{"compound": "Ag2BiTaO6", "space_group": "R-3", "method": "r2SCAN meta-GGA", "volume [A^3/atom]": 12.7}